Simulation summary

* theta-Al2O3 (C2/m), Hf on Al's site next to interstitial H, charge -1, spin 1/2, on the Al site with 6 O at a mean 1.93 Å, about Cs symmetry, nucleus: Al with 4 O at 1.77 to 1.86 Å, 2.88 Å from the atom with the most spin: HSE ²⁷Al C_Q -4.79 MHz, nuclear quadrupole coupling asymmetry η 0.50, net unpaired spin inside the atomic Voronoi polyhedron 0.200 electrons, s-projected spin magnetization within the atom's PAW sphere 0.021 electrons, N_p↑ − N_p↓ in the atom's PAW sphere 0.036 electrons, d-projected spin magnetization within the atom's PAW sphere 0.018 electrons
* AlN (aluminum nitride), Au_{Al}, charge +1, spin 3/2, about C3v symmetry, nucleus: Al with 4 N at 1.88 to 1.89 Å, 3.14 Å from the atom with the most spin, mean of 3 alike: DD-PBE0 on HSE06 geometries ²⁷Al C_Q 3.57 MHz, net unpaired spin inside the atomic Voronoi polyhedron 0.004 electrons